compound & system & method & remark & shift of the centroid of the O K-edge absorption (relative to the same atom without the defect, mean over 32 sites) [eV] & shift of the centroid of the O K-edge absorption (relative to the same atom without the defect, lowest of 32 sites) [eV] & shift of the centroid of the O K-edge absorption (relative to the same atom without the defect, highest of 32 sites) [eV] & scatter (1σ) of the shift of the centroid of the O K-edge absorption (over 32 sites) [eV] & shift of the centroid of the O K-edge absorption (relative to the same atom without the defect, mean over the 14 sites where it's bonded to 2 Ga) [eV] & shift of the centroid of the O K-edge absorption (relative to the same atom without the defect, mean over the 5 sites where it's bonded to 2 In and 1 Ga) [eV] \\
\hline
amorphous In-Ga mixed oxide with a molar In-to-Ga ratio of 1:5 & hydroxyl's O at interstitial H (charge +1) & r2SCAN with a full core hole & such values missed their lab check; a learned potential made the glass; some sites include a lasting rearrangement of the glass & 0.93 & 0.53 & 1.45 & 0.23 & 0.98 & 0.86 \\